## In-Ga-Zn oxide (amorphous, 2:1:2 metal atomic ratio), Zn atom (bonded to 3 O and 1 H; to 4 O without the defect; 1.99 Å from the defect) at an O vacancy holding one H (charge -1; as H on metal; the missing O was bonded to 2 In and 2 Zn; nearest metals Zn at 2.0 Å, In at 2.1 Å, In at 2.3 Å, Zn at 2.4 Å and Ga at 2.7 Å)
LAK on r2SCAN geometries results
remark: such values missed their lab check; a learned potential made the glass; it may ionize in a larger cell; metals trap two of the electrons, and in HSE06 such forms are almost never as stable as charge +1
nuclear quadrupole coupling constant C_Q of ⁶⁷Zn: 20.7 MHz

## a-InGaZnO₄ (cooling rate 270 K/ps), Zn atom (bonded to 4 O at 1.89 to 2.03 Å), undefected host, quenched structure no. 8
LAK on r2SCAN geometries results
remark: such values missed their lab check; a learned potential made the glass
nuclear quadrupole coupling constant C_Q of ⁶⁷Zn: 19.5 MHz

## In-Ga-Zn oxide (amorphous, 1:1:4 metal atomic ratio), Zn atom (bonded to 4 O and 1 H; to 4 O without the defect; 1.74 Å from the defect) at interstitial H (charge -1; as H on metal; nearest metals Zn at 1.7 Å, Zn at 1.7 Å, In at 2.8 Å, Ga at 3.0 Å and Zn at 3.4 Å)
LAK on r2SCAN geometries results
remark: such values missed their lab check; a learned potential made the glass; usually not the lowest form at this charge; the sign means little, as η is near 1
nuclear quadrupole coupling constant C_Q of ⁶⁷Zn: 23.6 MHz

## amorphous In-Zn oxide (In:Zn = 1:3), Zn atom (bonded to 4 O; 3.11 Å from the defect) at an O vacancy holding two H (charge 0; as two H on metals; the missing O was bonded to 1 In and 3 Zn; nearest metals Zn at 2.1 Å, Zn at 2.1 Å, Zn at 2.3 Å, In at 2.3 Å and Zn at 3.2 Å)
LAK on r2SCAN geometries results
remark: such values missed their lab check; a learned potential made the glass
nuclear quadrupole coupling constant C_Q of ⁶⁷Zn: 40.4 MHz

## amorphous In-Ga-Zn oxide (In:Ga:Zn = 1:3:2), Zn atom (bonded to 4 O; 3.35 Å from the defect) at interstitial H (charge -1; as H on metal; nearest metals Ga at 1.5 Å, Zn at 2.6 Å, Ga at 3.0 Å, Ga at 3.0 Å and Ga at 3.1 Å)
r²SCAN results
remark: such values missed their lab check; a learned potential made the glass; usually not the lowest form at this charge
nuclear quadrupole coupling constant C_Q of ⁶⁷Zn: 21.4 MHz
quadrupolar asymmetry parameter η_Q: 0.79

## amorphous In-Zn mixed oxide with a molar In-to-Zn ratio of 1:2, Zn atom (bonded to 4 O at 1.95 to 2.13 Å), undefected host, quenched structure no. 1
r²SCAN results
remark: such values missed their lab check; a learned potential made the glass
nuclear quadrupole coupling constant C_Q of ⁶⁷Zn: 22.7 MHz
quadrupolar asymmetry parameter η_Q: 0.77

## amorphous In-Ga-Zn oxide (In:Ga:Zn = 4:2:3), Zn atom (bonded to 4 O; 3.02 Å from the defect) at interstitial H (charge -1; as H on metal; nearest metals In at 1.8 Å, Zn at 1.8 Å, Ga at 2.8 Å, In at 2.9 Å and Zn at 3.0 Å)
LAK on r2SCAN geometries results
remark: such values missed their lab check; a learned potential made the glass; usually not the lowest form at this charge
nuclear quadrupole coupling constant C_Q of ⁶⁷Zn: 33.6 MHz

## amorphous In-Ga-Zn oxide (In:Ga:Zn = 4:1:1), Zn atom (bonded to 3 O; to 4 O without the defect; 2.27 Å from the defect) at an O vacancy (charge 0; the missing O was bonded to 3 In and 1 Zn; nearest metals In at 1.7 Å, In at 2.1 Å, Zn at 2.3 Å, In at 2.4 Å and Zn at 3.3 Å)
r²SCAN results
remark: such values missed their lab check; a learned potential made the glass; it may ionize in a larger cell
nuclear quadrupole coupling constant C_Q of ⁶⁷Zn: 39.4 MHz
quadrupolar asymmetry parameter η_Q: 0.84

## amorphous In-Zn oxide (In:Zn = 1:5), Zn atom (bonded to 4 O; 3.99 Å from the defect) (the lower in coupling of 2 such) at interstitial H (charge -1; as H on metal; nearest metals Zn at 1.6 Å, Zn at 1.7 Å, Zn at 2.7 Å, Zn at 2.7 Å and Zn at 2.8 Å)
LAK on r2SCAN geometries results
remark: such values missed their lab check; a learned potential made the glass; usually not the lowest form at this charge
nuclear quadrupole coupling constant C_Q of ⁶⁷Zn: 20.7 MHz

## amorphous In-Zn oxide (In:Zn = 1:1), Zn atom (bonded to 4 O at 1.91 to 2.03 Å), defect-free, quenched sample 2
r²SCAN results
remark: such values missed their lab check; a learned potential made the glass
nuclear quadrupole coupling constant C_Q of ⁶⁷Zn: -13.3 MHz
quadrupolar asymmetry parameter η_Q: 0.71

## In-Ga-Zn oxide (amorphous, 1:3:6 metal atomic ratio), Zn atom (bonded to 4 O at 1.89 to 2.17 Å), undefected host, quenched structure no. 4
HSE06 on r2SCAN geometries results
remark: such values missed their lab check; a learned potential made the glass
nuclear quadrupole coupling constant C_Q of ⁶⁷Zn: 37.3 MHz

## In-Ga-Zn oxide (amorphous, 1:2:1 metal atomic ratio), Zn atom (bonded to 4 O; 3.73 Å from the defect) at an O vacancy (charge +2; the missing O was bonded to 1 In and 2 Ga; nearest metals In at 1.8 Å, Ga at 1.9 Å, Ga at 2.2 Å, Ga at 3.5 Å and Zn at 3.7 Å)
HSE06 on r2SCAN geometries results
remark: such values missed their lab check; a learned potential made the glass; includes a lasting rearrangement of the glass
nuclear quadrupole coupling constant C_Q of ⁶⁷Zn: 35.0 MHz

## In-Ga-Zn oxide (amorphous, 5:1:3 metal atomic ratio), Zn atom (bonded to 5 O; 2.30 Å from the defect) at interstitial H (charge +1; as a hydroxyl; nearest metals Zn at 2.3 Å, In at 2.6 Å, In at 2.7 Å, In at 2.8 Å and In at 2.9 Å)
r²SCAN results
remark: such values missed their lab check; a learned potential made the glass
nuclear quadrupole coupling constant C_Q of ⁶⁷Zn: 17.6 MHz
quadrupolar asymmetry parameter η_Q: 0.11

## In-Ga-Zn oxide (amorphous, 1:1:2 metal atomic ratio), Zn atom (bonded to 4 O; 4.00 Å from the defect) at interstitial H (charge +1; as a hydroxyl; nearest metals Zn at 2.2 Å, Zn at 2.5 Å, Zn at 2.5 Å, In at 2.7 Å and Zn at 3.1 Å)
HSE06 on r2SCAN geometries results
remark: such values missed their lab check; a learned potential made the glass
nuclear quadrupole coupling constant C_Q of ⁶⁷Zn: 20.5 MHz

## amorphous Ga-Zn oxide (Ga:Zn = 1:5), Zn atom (bonded to 4 O; 3.79 Å from the defect) at an O vacancy (charge 0; the missing O was bonded to 4 Zn; nearest metals Zn at 1.4 Å, Zn at 1.9 Å, Zn at 1.9 Å, Ga at 3.3 Å and Zn at 3.5 Å)
r²SCAN results
remark: such values missed their lab check; a learned potential made the glass
nuclear quadrupole coupling constant C_Q of ⁶⁷Zn: -36.3 MHz
quadrupolar asymmetry parameter η_Q: 0.72

## In-Ga-Zn oxide (amorphous, 5:1:6 metal atomic ratio), Zn atom (with a share of the trapped electrons; neighbours O at 1.99, 2.00 and 2.01 Å; nearest metal Ga at 2.54 Å; 1.72 Å from the defect) at an O vacancy (charge 0; the missing O was bonded to 1 In, 1 Ga and 1 Zn; nearest metals Ga at 1.5 Å, Zn at 1.7 Å, In at 2.4 Å, Zn at 3.2 Å and In at 3.7 Å)
LAK on r2SCAN geometries results
remark: such values missed their lab check; a learned potential made the glass
nuclear quadrupole coupling constant C_Q of ⁶⁷Zn: 8.7 MHz
quadrupolar asymmetry parameter η_Q: 0.66

## In-Ga-Zn oxide (amorphous, 2:1:3 metal atomic ratio), Zn atom (bonded to 4 O; to 5 O without the defect; 3.13 Å from the defect) at an O vacancy holding one H (charge -1; as H on metal; the missing O was bonded to 1 In and 2 Zn; nearest metals Zn at 1.9 Å, Zn at 2.2 Å, In at 2.4 Å, In at 2.8 Å and Zn at 3.1 Å)
r²SCAN results
remark: such values missed their lab check; a learned potential made the glass; it may ionize in a larger cell; metals trap two of the electrons, and in HSE06 such forms are almost never as stable as charge +1
nuclear quadrupole coupling constant C_Q of ⁶⁷Zn: -19.6 MHz
quadrupolar asymmetry parameter η_Q: 0.83